HSE06 on r²SCAN geometries predicts that a Zn atom (bonded to 4 O; to 5 O without the defect; 1.86 Å from the defect) at an O vacancy (charge 0; the missing O was bonded to 4 Zn; nearest metals Zn at 1.6 Å, Zn at 1.7 Å, Zn at 1.9 Å, Zn at 2.4 Å and Zn at 3.1 Å) in Ga-Zn-O in the amorphous phase (Ga:Zn at. ratio 1:5) (remark: such values missed their lab check; a learned potential made the glass) has a quadrupole coupling C_Q of ⁶⁷Zn of -19.1 MHz.

r²SCAN+rVV10 predicts that polar orthorhombic (Pca21) Hf0.5Zr0.5O2 with uncompensated vacancies on 3.12% of the O sites (clamped to the polar phase's (111) plane at 0% biaxial strain, in its own lowest orientation, one quasi-random Hf16Zr16O62 cell) has an effective coordination number of Hf of 6.7, a mean bond length of Hf of 2.133 Å, an effective coordination number of Zr of 6.4, a mean bond length of Zr of 2.140 Å, an effective coordination number of O of 3.4 and a mean bond length of O of 2.135 Å.

r²SCAN+rVV10 gives the reaction B-O + HBr → B-Br + H-O of one molecule with one B-O bond in borophosphosilicate glass with three B and two P to 14 Si (modelled as Si28B6P4O75) (at one 1.37 Å bond picked for a low transition state, with the attacked B bonded to 3 O, and the leaving O to 1 B and 1 Si at an angle of 118° to the bond, at the transition state) (remark: the glass is a bond-switching model; the attacked bond doesn't fully break) an imaginary wavenumber with the rest of the glass held still of 304 cm-1, a distance from the attacked B to the leaving O of 1.52 Å, a distance from the attacked B to the molecule's Br of 2.50 Å, a distance from the molecule's Br to the transferred H of 1.95 Å and a distance from the leaving O to the transferred H of 1.06 Å.

binary-encounter-Bethe (BEB) theory on G0W0 levels//ωB97X-D3(BJ) gives gaseous InMeCl2 (name: dichloro(methyl)indium) (remark: not checked against measurements) an electron-impact ionization rate coefficient (Maxwellian electrons, kT = 2 eV) of 2.9e-16 m³/s, an electron-impact ionization rate coefficient (Maxwellian electrons, kT = 3 eV) of 2.7e-15 m³/s, an electron-impact ionization rate coefficient (Maxwellian electrons, kT = 5 eV) of 1.9e-14 m³/s and an electron-impact ionization rate coefficient (Maxwellian electrons, kT = 10 eV) of 1e-13 m³/s.